Simulation summary

Within HSE06, magnesium incorporated on the tin sublattice in tetragonal rutile SnO2 (spin magnetic moments of 2 and 1 μB in charge states 0 and -1, respectively) is found to have a mass-weighted displacement ΔQ between charge states 0 and -1 of 3.07 amu^½ Å and a ΔR_max between charge states 0 and -1 of 0.17 Å.

Within HISS, Ag on Zr's site in monoclinic ZrO2 (space group P21/c) (net spin 1 μB at charge +2 and 0 μB at charge +1, in a metastable form at charge +1) (remark: the same atoms are lower as another defect) is found to have a mass-weighted displacement ΔQ between charge states +2 and +1 of 2.53 amu^½ Å and a ΔR_max between charge states +2 and +1 of 0.14 Å.